First-principles data

According to PET-OMat-S (machine-learned potential), germanium on the bismuth site in hexagonal BiGaCu2 (P-6m2) (1 in 8) has a ΔE_sub of -0.2 eV.

At the MACE-MPA-0 (machine-learned potential) level, oxygen on the nitrogen site (site 2 of 4) in monoclinic GeSi2N4 (Cc) (1 in 16) shows a ΔE_sub of -1.9 eV.

According to DFT (PBE), lithium on the sodium site in monoclinic CaNaHSiO4 (P21) (1 in 4) (remark: doubtful: it includes the strain energy of another functional's geometry) has a ΔE_sub of -0.2 eV.

At the DFT (PBEsol) level, Mo substituting for V in Hf2V2GeSi (P4mm) (1 in 8) shows a ΔE_sub of 0.2 eV.

According to DFT (PBE), Cl substituting for S (site 2 of 4) in HfSnS4 (P3m1) (1 in 16) (remark: doubtful: it includes the strain energy of another functional's geometry) has a ΔE_sub of -0.3 eV.

At the DFT (PBEsol) level, phosphorus on the selenium site (site 3 of 3) in monoclinic Zn6S2Se3Te (Pm) (1 in 6) shows a ΔE_sub of 1.6 eV.

According to MACE-MPA-0 (machine-learned potential), germanium on the phosphorus site in trigonal gallium monophosphide (P3m1) (1 in 18) has a ΔE_sub of 1.1 eV.

At the r2SCAN meta-GGA level, strontium on the barium site in orthorhombic Ti2CaBaO6 (Amm2) (1 in 4) shows a ΔE_sub of -0.2 eV.

According to DFT-LDA, antimony on the silicon site in monoclinic InScSi2O7 (C2) (1 in 6) (remark: doubtful: it includes the strain energy of another functional's geometry) has a ΔE_sub of 6.5 eV.

At the PET-OMAD-S+D3(BJ) (machine-learned potential) level, In substituting for Cd (4-fold site) in CdSc2O4 (R3m) (1 in 4) shows a ΔE_sub of 0.2 eV.

According to PET-OMat-S (machine-learned potential), titanium on the scandium site (site 3 of 3) in trigonal GaSc5N6 (P-3m1) (1 in 20) has a ΔE_sub of 0.3 eV.

At the PET-OMat-S+D3(BJ) (machine-learned potential) level, antimony on the silicon site (site 1 of 2) in monoclinic sodium monosilicide (C2/c) (1 in 16) shows a ΔE_sub of 0.2 eV.